DFT results

- clean W(110) surface, reaction MoCl5 → MoCl4* + Cl* at a full inhibitor layer of p-toluidine (bound by toluidine → C7H8N* + ½ H2; 2.0 per nm²), A = 1.48 nm², P = 10 Pa: transition-state theory on rev-vdW-DF2//r2SCAN+rVV10 (remark: not checked against measurements; each molecule is taken to wait as the bound ion; the inhibitors move aside, over an unknown barrier; with estimated vibrations) base-10 logarithm of the reverse rate coefficient in s⁻¹ at 400 °C 2.1